{"compound": "low-density amorphous InGaZnO₄ (5.53 g/cm³)", "system": "Zn atom (bonded to 5 O; 3.64 Å from the defect) at an O vacancy holding one H (charge +1; as H on metal; the missing O was bonded to 2 In and 1 Zn; nearest metals In at 2.1 Å, In at 2.1 Å, Zn at 2.7 Å, Zn at 3.6 Å and Zn at 3.6 Å)", "method": "LAK on r2SCAN geometries", "remark": "such values missed their lab check; a learned potential made the glass", "⁶⁷Zn C_Q [MHz]": -14.5}
{"compound": "a-In–Ga–Zn–O with cation ratio In:Ga:Zn = 2:1:3", "system": "Zn atom (bonded to 4 O; 3.53 Å from the defect) at interstitial H (charge +1; as a hydroxyl; nearest metals In at 2.3 Å, Zn at 2.5 Å, In at 2.6 Å, Zn at 3.0 Å and In at 3.1 Å)", "method": "HSE06 on r2SCAN geometries", "remark": "such values missed their lab check; a learned potential made the glass; the sign means little, as η is near 1", "⁶⁷Zn C_Q [MHz]": 9.5}
{"compound": "amorphous In-Zn oxide (In:Zn = 1:5)", "system": "Zn atom (bonded to 4 O; 2.74 Å from the defect) at interstitial H (charge +1; as a hydroxyl; nearest metals Zn at 2.4 Å, Zn at 2.4 Å, Zn at 2.6 Å, Zn at 2.7 Å and Zn at 2.7 Å)", "method": "HSE06 on r2SCAN geometries", "remark": "such values missed their lab check; a learned potential made the glass", "⁶⁷Zn C_Q [MHz]": 28.5}
{"compound": "amorphous In-Ga-Zn oxide (In:Ga:Zn = 2:1:1)", "system": "Zn atom (bonded to 4 O; 3.64 Å from the defect) at an O vacancy holding one H (charge +1; as H on metal; the missing O was bonded to 4 In; nearest metals In at 2.0 Å, In at 2.3 Å, In at 2.5 Å, In at 2.7 Å and In at 3.6 Å)", "method": "HSE06 on r2SCAN geometries", "remark": "such values missed their lab check; a learned potential made the glass", "⁶⁷Zn C_Q [MHz]": -15.7}